Compound; Space group; Method; Heat of formation [eV per atom]
tetragonal YCuBC; P4/nmm; SOGGA11; -0.52